Calculated properties

Q: What does DFT (r2SCAN) give for Gd6WO12 (gadolinium tungsten oxide) (No. 148)?
A: The incompressibility is 150 GPa.